Calculated properties

Q: What does DFT-HSE06 give for Tl2TcI4Br2 [C2/m, No. 12]?
A: The calculated smallest direct gap is 1.68 eV.

Task: estimate the DFT-r2SCAN result for La2YGa4 [Immm, No. 71].
Answer: interband imaginary permittivity ε″ at 3 eV 11 and interband imaginary permittivity ε″ at 5 eV 9.1